Calculated properties

Formula; Symmetry; Case; Method; Remark; Result; measured
Mg3ScAg4; Im-3m; -; PBE; -; "density 5.962 g/cm³; mean distance to the nearest neighbour 2.918 Å; lattice constant a 6.739 Å; mean distance from the Mg site to its 8 nearest neighbours 2.918 Å"; -
Cd3S2Se; P-3m1, #164; -; r2SCAN; -; "density 6.284 g/cm³; mean distance to the nearest neighbour 2.754 Å; lattice constant a 3.911 Å; lattice constant c 9.581 Å; mean distance from the Cd site to its 6 nearest neighbours 2.766 Å"; -
Ga2ScB3As6; P3m1; -; rev-vdW-DF2; -; "density 5.391 g/cm³; mean distance to the nearest neighbour 2.266 Å; lattice constant a 3.473 Å; lattice constant c 19.65 Å; mean distance from the Sc site to its 6 nearest neighbours 2.732 Å"; -
SnWS3Se; P3m1, #156; -; rev-vdW-DF2; -; "density 6.208 g/cm³; mean distance to the nearest neighbour 2.529 Å; lattice constant a 3.516 Å; lattice constant c 11.94 Å; mean distance from the W site to its 6 nearest neighbours 2.473 Å"; -
Sc2AlN3; C2/m, #12; -; PBE; -; "density 4.167 g/cm³; mean distance to the nearest neighbour 2.158 Å; lattice constant a 16.06 Å; lattice constant b 3.100 Å; lattice constant c 5.379 Å; β of the conventional cell 109.0 °"; -
fcc Cu; -; under biaxial strain of -1% in the (001) plane; PBEsol; -; "density 9.413 g/cm³; mean distance to the nearest neighbour 2.490 Å; shortest distance from Cu to its first shell of neighbours 2.490 Å; longest distance from Cu to its first shell of neighbours 2.523 Å"; unstrained Cu (Fm-3m): density = 8960 kg/m³ (at STP)
GaBNSb; P-6m2, #187; -; PBE+D3(BJ); -; "density 4.561 g/cm³; mean distance to the nearest neighbour 2.026 Å; lattice constant a 3.510 Å; lattice constant c 7.381 Å; mean distance from the Sb site to its 3 nearest neighbours 2.026 Å"; -
SbNbSe4; Cmmm; -; PBEsol; -; "density 5.601 g/cm³; mean distance to the nearest neighbour 2.590 Å; lattice constant a 9.116 Å; lattice constant b 9.186 Å; lattice constant c 3.756 Å; mean distance from the Se site to its 3 nearest neighbours 2.671 Å"; -
LiAgSnSb2; P-4m2, #115; -; PBE; -; "density 5.561 g/cm³; mean distance to the nearest neighbour 2.836 Å; lattice constant a 4.741 Å; lattice constant c 6.337 Å; mean distance from the Ag site to its 4 nearest neighbours 2.762 Å"; -
CsCl-type TiRu; -; uniaxially strained by -1.2% along [110]; PBE; -; "density 8.505 g/cm³; mean distance to the nearest neighbour 2.648 Å; shortest distance from Ru to its first shell of neighbours 2.648 Å; longest distance from Ru to its first shell of neighbours 2.679 Å; mean transverse strain 0.379 %"; -
Fe3NiSb4; P2/m, #10; -; PBEsol; doubtful; "density 8.855 g/cm³; mean distance to the nearest neighbour 2.552 Å; lattice constant a 5.052 Å; lattice constant b 3.896 Å; lattice constant c 6.796 Å; β of the conventional cell 90.04 °"; -
A15 Ta3Ge; Pm-3n, #223; -; PBEsol; -; "density 15.26 g/cm³; mean distance to the nearest neighbour 2.634 Å; lattice constant a 5.117 Å; mean distance from the Ge site to its 12 nearest neighbours 2.860 Å"; Ta3Ge (Fe3P type, I-4): density = 14.83 g/cm³ (X-ray density, X-ray powder diffraction)
NiSi2; I4/mmm, #139; -; PBE; -; "density 4.946 g/cm³; mean distance to the nearest neighbour 2.334 Å; lattice constant a 3.313 Å; lattice constant c 7.027 Å; shortest distance from Ni to another atom 2.334 Å"; NiSi2 (Fm-3m): density = 4.83 g/cm³
PbRuO3; Pm-3m, #221; -; PBEsol; -; "density 9.754 g/cm³; mean distance to the nearest neighbour 2.127 Å; lattice constant a 3.929 Å; mean distance from the Pb site to its 12 nearest neighbours 2.778 Å"; -
VW2MoS8; P-6m2, #187; -; PBE+D3(BJ); -; "density 6.225 g/cm³; mean distance to the nearest neighbour 2.390 Å; lattice constant a 3.150 Å; lattice constant c 23.93 Å; mean distance from the V site to its 6 nearest neighbours 2.348 Å"; -
ScGe2SbS5; P3m1, #156; -; rev-vdW-DF2; -; "density 4.079 g/cm³; mean distance to the nearest neighbour 2.629 Å; lattice constant a 3.808 Å; lattice constant c 15.30 Å; mean distance from the S site to its first shell of neighbours 2.705 Å"; -
Al2TaNbO8; I-4m2; -; LDA; -; "density 6.065 g/cm³; mean distance to the nearest neighbour 1.770 Å; lattice constant a 6.364 Å; lattice constant c 6.162 Å; mean distance from the Al site to its 4 nearest neighbours 1.724 Å"; -
Ga2Al3P5; I-4m2; -; PBE; -; "density 2.986 g/cm³; mean distance to the nearest neighbour 2.382 Å; lattice constant a 3.897 Å; lattice constant c 27.48 Å; mean distance from the P site to its 4 nearest neighbours 2.384 Å"; -
CsPbBrCl2; P4/mmm; -; PBEsol; -; "density 4.393 g/cm³; mean distance to the nearest neighbour 3.065 Å; lattice constant a 5.606 Å; lattice constant c 5.905 Å; mean distance from the Pb site to its 6 nearest neighbours 2.853 Å"; -
NaBTe2; Amm2, #38; -; PBE; -; "density 3.735 g/cm³; mean distance to the nearest neighbour 2.423 Å; lattice constant a 3.678 Å; lattice constant b 5.078 Å; lattice constant c 13.76 Å; mean distance from the Te site to its first shell of neighbours 2.202 Å"; -
MgSnO2; Pm; -; rev-vdW-DF2; -; "density 4.709 g/cm³; mean distance to the nearest neighbour 2.020 Å; lattice constant a 3.541 Å; lattice constant b 3.410 Å; lattice constant c 5.267 Å; β of the conventional cell 104.0 °"; -
CdMgSSe; P3m1; -; PBE; -; "density 3.903 g/cm³; mean distance to the nearest neighbour 2.553 Å; lattice constant a 4.210 Å; lattice constant c 6.868 Å; mean distance from the Mg site to its 4 nearest neighbours 2.540 Å"; -
In2Ga2Sb3As; Pmm2, #25; -; PBEsol; -; "density 5.611 g/cm³; mean distance to the nearest neighbour 2.623 Å; lattice constant a 4.376 Å; lattice constant b 8.788 Å; lattice constant c 6.227 Å; mean distance from the Sb site to its 4 nearest neighbours 2.726 Å"; -
3R-MoSSe; R3m, #160; -; PBE+D3(BJ); -; "density 6.264 g/cm³; mean distance to the nearest neighbour 2.444 Å; lattice constant a 3.216 Å; lattice constant c 18.38 Å; mean distance from the Mo site to its 6 nearest neighbours 2.464 Å"; -